{"formula": "alpha-Al2O3", "sg": "R-3c", "case": "Mg on Al's site next to Y on Al's site, charge +1, spin 1, about C1 symmetry, nucleus: Al with 6 O at 1.80 to 2.13 Å, 2.13 Å from the atom with the most spin", "xc": "DD-PBE0 on HSE06 geometries", "remark": "the isotropic part lacks core polarization", "a_iso(²⁷Al) [MHz]": -12.9, "²⁷Al anisotropic hyperfine constant b (A∥ = a + 2b) [MHz]": -0.26}